Computed values

HSE06+D3(BJ) run on InSiTe3 [P-31m, trigonal], strontium-on-indium substitution (Sr_In), doped with 25% strontium finished: theoretical maximum gap around the Fermi energy = 0.870 eV, theoretical gap between the highest occupied and lowest unoccupied levels = 0.000 eV
DD-r2SCANH run on 2H-WSe2, platinum-on-tungsten substitution (Pt_W), doped with 12.5% platinum finished: theoretical maximum gap around the Fermi energy = 0.723 eV, theoretical gap between the highest occupied and lowest unoccupied levels = 0.723 eV; vs measured: undoped WSe2 (layer-type, P63/mmc): band gap = 1.2 eV
DFT-HSE06 run on Ti2PtNiGe2 [P-4m2, tetragonal] finished: theoretical maximum gap around the Fermi energy = 0.587 eV, theoretical gap between the highest occupied and lowest unoccupied levels = 0.587 eV
DFT-HSE06 run on InTe, sheet finished: theoretical maximum gap around the Fermi energy = 2.041 eV, theoretical gap between the highest occupied and lowest unoccupied levels = 2.041 eV
r2SCANh run on Ca4IrO6 [R-3c, rhombohedral], antimony-on-iridium substitution (Sb_Ir), substituted fraction x = 1/4 finished: theoretical maximum gap around the Fermi energy = 2.952 eV, theoretical gap between the highest occupied and lowest unoccupied levels = 0.501 eV, total spin magnetic moment of the cell = 2 μ_B, highest spin moment of any atom = 0.925 μ_B
BEEF-vdW run on CsB2TaO6 [Pmn2_1, orthorhombic], rhenium-on-tantalum substitution (Re_Ta), substituted fraction x = 1/4 finished: theoretical maximum gap around the Fermi energy = 1.993 eV, theoretical gap between the highest occupied and lowest unoccupied levels = 0.000 eV
DD-RSH-CAM run on ordered YSc0.5In0.5N2 [Pmm2, orthorhombic] finished: theoretical maximum gap around the Fermi energy = 1.770 eV, theoretical gap between the highest occupied and lowest unoccupied levels = 1.770 eV
DFT-HSE06 run on Ag2HgSiS2Se2 [Fmm2, orthorhombic], tellurium-on-sulfur substitution (Te_S), substituted fraction x = 1/8 finished: theoretical maximum gap around the Fermi energy = 0.951 eV, theoretical gap between the highest occupied and lowest unoccupied levels = 0.951 eV